First-principles data

Cd2HfSnO6 in No. 146, neutral Li at an interstitial site (Li_i), 30-atom cell, μi = μi(pure element)
functional: hybrid DFT (HSE06)
remark: doubtful: it includes the strain energy of another functional's geometry
defect formation energy: 1.0 eV

Pd5SnGe in No. 123, neutral Pd monovacancy (VPd) (11-fold site), 28-atom cell, μi = μi(pure element)
functional: hybrid DFT (HSE06)
remark: doubtful: it includes the strain energy of another functional's geometry
defect formation energy: 1.7 eV

Hf5Ga2C3 in No. 2, neutral Hf monovacancy (VHf) (site 3 of 3), 30-atom cell, μi = μi(pure element)
functional: hybrid DFT (HSE06)
remark: doubtful: it includes the strain energy of another functional's geometry
defect formation energy: 5.9 eV

ordered LaGa0.5Al3.5 in No. 115, neutral Al monovacancy (VAl) (site 2 of 5), 30-atom cell, μi = μi(pure element)
functional: DFT (r2SCAN)
defect formation energy: 0.7 eV

V6MoAl in No. 200, neutral Mo on the vanadium site (Mo_V), 32-atom cell, μi = μi(pure element)
functional: mBEEF
remark: doubtful: it includes the strain energy of another functional's geometry
defect formation energy: -0.2 eV

SnPtGe in No. 216, neutral Ge on the Sn site (GeSn), 24-atom cell, μi = μi(pure element)
functional: AM05
remark: doubtful: it includes the strain energy of another functional's geometry
defect formation energy: 0.2 eV

In2HfSe3 in No. 11, neutral native Hf interstitial (Hf_i), 48-atom cell, μi = μi(pure element)
functional: rVV10
defect formation energy: 1.5 eV

MoCo2Al in No. 123, neutral Mo monovacancy (VMo), 32-atom cell, μi = μi(pure element)
functional: GAM
remark: doubtful: it includes the strain energy of another functional's geometry
defect formation energy: 4.0 eV

CaZn4Al2 in No. 139, neutral Ca monovacancy (VCa), 28-atom cell, μi = μi(pure element)
functional: hybrid DFT (HSE06)
remark: doubtful: it includes the strain energy of another functional's geometry
defect formation energy: 1.1 eV

Ba2Ti2O5 in P4/mmm, neutral Ba vacancy (8-fold site), 36-atom cell, from the pure elements
functional: DFT (r2SCAN)
defect formation energy: 3.7 eV

PdAu14In in No. 38, neutral Au monovacancy (VAu) (site 2 of 7), 32-atom cell, μi = μi(pure element)
functional: DFT (r2SCAN)
defect formation energy: 0.5 eV

Ba6Mg2In in No. 69, neutral Ba monovacancy (VBa) (next to 9 Ba, 2 In and 2 Mg), 27-atom cell, μi = μi(pure element)
functional: DFT (r2SCAN)
defect formation energy: 1.5 eV